Cs3K3GeI8 (R-3m) | r2SCAN+rVV10 | quadrupole coupling size (K) 1.30 MHz | highest NQR line (K) 0.667 MHz | field gradient Vzz (Ge) 0.158 ×10²¹ V/m² | field gradient's asymmetry (Ge) 0.00 | quadrupole coupling size (Ge) 0.750 MHz | highest NQR line (Ge) 0.125 MHz
orthorhombic manganese germanium nitride | r²SCAN | quadrupole coupling size (Ge) 3.75 MHz | highest NQR line (Ge) 0.588 MHz
C₂H₁₈MgN₂O₁₂S₂ (P1̄) | r2SCAN+rVV10 | quadrupole coupling size (S) 1.84 MHz | highest NQR line (S) 0.956 MHz
C8H8CuF6N4Sb (P-1) | r2SCAN+rVV10 | quadrupole coupling size (Sb) 12.7 MHz | highest NQR line (Sb) 3.71 MHz
Sc₂TiAuO (P4/mmm) | r²SCAN | quadrupole coupling size (Ti) 21.8 MHz | highest NQR line (Ti) 4.66 MHz | field gradient Vzz (O) 0.81 ×10²¹ V/m² | field gradient's asymmetry (O) 0.00 | quadrupole coupling size (O) 0.499 MHz | highest NQR line (O) 0.150 MHz
CsZnI₃ (Cmc2₁) | r2SCAN+rVV10 | quadrupole coupling size (Zn) 8.23 MHz | highest NQR line (Zn) 2.41 MHz
Mo₂CoB₂ (Immm) | r²SCAN | quadrupole coupling size (Co) 35.1 MHz | highest NQR line (Co) 6.95 MHz | field gradient Vzz (B) -0.43 ×10²¹ V/m² | field gradient's asymmetry (B) 0.92 | quadrupole coupling size (B) 0.423 MHz | highest NQR line (B) 0.239 MHz
ScHfGe4 (Amm2) | r²SCAN | quadrupole coupling size (Hf) 268 MHz | highest NQR line (Hf) 56.9 MHz